compound	symmetry	method	shear modulus [GPa]	elastic modulus [GPa]
titanium niobium carbide TiNb3C4	#221	r2SCAN	217	526
BeSnAsP	Cc	r2SCAN	51	124